compound, space group, functional, remark, net moment [μB per atom]
potassium lutetium yttrium oxide K2LuYO4, P2/m, r2SCAN, -, 0.0
barium strontium tin oxide BaSrSnO4, I4mm, r²SCAN+rVV10, -, 0.0
cesium sodium terbium chloride Cs2NaTbCl6, Fm-3m, r2SCAN, 4f moments left out, 0.0
zinc beryllium telluride ZnBeTe2, Pmn2_1, r²SCAN+rVV10, -, 0.0
platinum gold oxide Pt7AuO16, P-1, r2SCAN, -, 0.0
palladium thorium telluride PdThTe, P4/nmm, r²SCAN+rVV10, -, 0.0
actinium aluminum oxide AcAlO3, P6_3/mmc, r2SCAN, -, 0.0
lithium magnesium tantalum oxide Li3MgTaO5, P-1, r2SCAN, -, 0.0
indium aluminum nitride InAl3N4, Pm, r2SCAN, -, 0.0
TiTeSe, P3m1, r²SCAN+D4, -, 0.0
LiInTe2O8, C2/c, r2SCAN, -, 0.0
sodium hexachlorohafnate (Na2HfCl6), R-3, r²SCAN+rVV10, -, 0.0